DFT results

Calculations on the (001) face of tetragonal Sc$_{2}$Ge (P4/nmm, #129) (slab thickness = 22.3 Å) with DFT-r2SCAN yield a specific surface energy of 0.99 J/m^2.
Calculations on monoclinic Sn$_{5}$Ge$_{3}$Te$_{4}$ (Cm, #8) with HSE12s+SOC yield a DOS within ~0.4 eV of E$_{F}$ of 0.144 states/eV per atom.
Calculations on the (010) face of orthorhombic Sc$_{2}$NiAs (Amm2, #38) (slab thickness = 5.5 Å) with DFT-r2SCAN yield a workfunction of 3.88 eV.
Calculations on an isolated sheet of monoclinic Ga$_{2}$TeSe (C2/m, #12) (1 ML) with HSE12 (remark: doubtful) yield a hole effective mass (harmonic mean over directions) of 2.574 m₀.
Calculations on the (100) surface of Sr2SbBr (I41/amd) (9.7 Å film) with DFT-HSE06 yield a calculated electronic band gap of 1.70 eV.
Calculations on monoclinic Cu$_{4}$Au$_{4}$In (Cm, #8) with DFT-PBEsol yield a cell volume per atom of 15.0 A^3/atom.
With rev-vdW-DF2, we obtain for Ba2TeSeS2 (Pm) an enthalpy of mixing ΔH$_{mix}$ from the Cmcm end members BaSeS and BaTeS of 6.708 meV atom⁻¹.
With DFT (LDA), we obtain for the (11-20) surface of Li2BaCaP2 (P-3m1) (8.8 Å film) a CBM depth below vacuum of 1.75 eV.
Calculations on a (101) film of Ca4PtAu (about 12 Å thick ({111} on the underlying cubic axes), with Y for the outermost Ca) with DFT-HSE06 yield a workfunction of 2.76 eV.
With DFT-PBEsol, we obtain for rhombohedral Ta$_{3}$C$_{2}$ (R-3c, #167) a formation energy of -0.64 eV per atom.
With SevenNet-0 (machine-learned potential), we obtain for the $\mathrm{O_{N}}$ defect (next to 2 In, 2 Sc and 2 Y) in monoclinic YSc$_{4}$In$_{3}$N$_{8}$ (C2/m, #12) (site fraction 1/16) a substitution energy of -2.28 eV.
Calculations on the (110) face of tetragonal NbFe$_{4}$Pt$_{5}$ (P4/mmm, #123) (slab thickness = 7.7 Å) with DFT-HSE06 yield a DOS within ~0.2 eV of E$_{F}$ of 0.324 states/eV per atom, a spin polarization near the Fermi level of -22.93 % and a maximum site-projected spin moment of 3.575 μB.
Calculations on the neutral $\mathrm{Zn_{Mg}}$ defect (next to 8 Mg and 2 Zn) in triclinic BaMg$_{11}$Zn (P-1, #2) (26-atom supercell, referenced to the pure elements) with vdW-DF-cx (remark: doubtful: it includes the strain energy of another functional's geometry) yield a formation energy E$_{f}$ of -0.05 eV.
With DFT-PBEsol, we obtain for the $\mathrm{Ga_{Zn}}$ defect in cubic BeZn$_{3}$S$_{4}$ (P-43m, #215) (site fraction 1/12) a substitution energy of 1.80 eV.
With optPBE-vdW, we obtain for PuOBr (P4/nmm) (remark: doubtful) a DOS within ~0.2 eV of E$_{F}$ of 2.014 states/eV per atom and a spin polarization near the Fermi level of 100 %.
Calculations on CeCoIrB2C (F222) with SG4 yield a DOS within ~0.4 eV of E$_{F}$ of 1.006 states/eV per atom and an enthalpy of mixing ΔH$_{mix}$ from the I4/mmm end members CeIr$_{2}$B$_{2}$C and CeCo$_{2}$B$_{2}$C of -23.01 meV atom⁻¹.
Calculations on the (10-10) face of hexagonal Tl$_{3}$OAt (P6$_{3}$/mmc, #194) (slab thickness = 12.4 Å) with DFT-HSE06 yield a specific surface energy of 0.08 J/m^2.
With DFT-PBEsol, we obtain for Sn substituting for In (site 1 of 4) in In4GaAlSb6 (C2) (25% Sn) a DOS within ~0.4 eV of E$_{F}$ of 0.418 states/eV per atom.
Calculations on the (010) surface of Ti2HfMoC4 (C2/m) (7.7 Å film) with mBEEF yield a DOS within ~0.2 eV of E$_{F}$ of 0.364 states/eV per atom.
Calculations on the neutral $\mathrm{He_{i}}$ defect in cubic Ba$_{3}$SiO$_{5}$ (tribarium silicate) (P-43m, #215) (supercell size: 36 atoms) with DFT-HSE06 (remark: doubtful: the cells may differ in a second way, such as a distortion that only some of them made, so their differences needn't come from the stated change) yield a calculated largest eigenvalue gap in the neighborhood of the Fermi level of 4.722 eV and a calculated energy gap between occupied and unoccupied states of 4.722 eV.
Calculations on the $\mathrm{Ga_{Al}}$ defect (6-fold site) in mullite-type Bi$_{2}$Al$_{4}$O$_{9}$ (site fraction 1/8) with DFT-r2SCAN yield a cell length a of 7.761 Å, a b lattice parameter of 8.157 Å, a unit cell dimension c of 5.733 Å, an avg. dopant–NN distance (6 neighbors) of 1.978 Å and a ΔV/V (per-atom volumes) of 1.327 %.
Calculations on Pd2Ge2SeS (P21) with PET-OMat-S (machine-learned potential) yield a cell volume per atom of 18.4 A^3/atom.
With PBEsol+DMFT, we obtain for Fe substituting for Ni in Ni4Cu5 (I4/mmm) (1 in 12) a largest long-lived d-shell local moment in the paramagnetic state of 2.453 μB and a largest instantaneous d-electron local moment of 2.658 μB.
Calculations on the $\mathrm{Ni_{Co}}$ defect in orthorhombic Hf$_{2}$CoGe$_{2}$ (Cmmm, #65) (site fraction 1/6) with DFT-HSE06 (remark: doubtful: it includes the strain energy of another functional's geometry) yield a substitution energy of -0.71 eV.
Calculations on the $\mathrm{In_{Pb}}$ defect (next to 6 Te) in monoclinic Pb$_{3}$Sn$_{3}$SeTe$_{5}$ (P2/m, #10) (site fraction 1/6) with MACE-MPA-0 (machine-learned potential) yield a substitution energy of 0.29 eV.
With optPBE-vdW, we obtain for the (311) face of cubic Po (polonium) (Pm-3m, #221) (slab thickness = 6.0 Å) (remark: doubtful: it includes the strain energy of another functional's geometry) a specific surface energy of 0.32 J/m^2.
With PET-OMat-S+D3(BJ) (machine-learned potential), we obtain for SrGaAlSe4(101) (P4/nbm) (7.2 Å thick film) a specific surface energy of 0.73 J/m^2.
Calculations on the (10-10) face of hexagonal Zr$_{2}$V$_{3}$Ru (P6$_{3}$/mmc, #194) (slab thickness = 13.6 Å) with DFT-HSE06 yield a calculated electronic band gap of 0.00 eV.
With DFT-r2SCAN, we obtain for a neutral Sr vacancy (12-fold site) in BaSr2Zn (P4mm) (32-atom cell, from the pure elements) a formation energy E$_{f}$ of 0.94 eV.
With rSCAN, we obtain for monoclinic Ga$_{2}$AlAsS$_{3}$ (Cm, #8) a calculated electronic band gap of 1.45 eV.
Calculations on tetragonal Al$_{2}$SiTe (I-42d, #122) with SevenNet-0 (machine-learned potential) yield a cell volume per atom of 27.4 A^3/atom.
Calculations on the $\mathrm{Sn_{As}}$ defect in monoclinic BaZrAs$_{2}$O$_{8}$ (C2/m, #12) (site fraction 1/8) with DFT-HSE06 (remark: doubtful: two programs disagree under PBEsol) yield a substitution energy of 2.76 eV.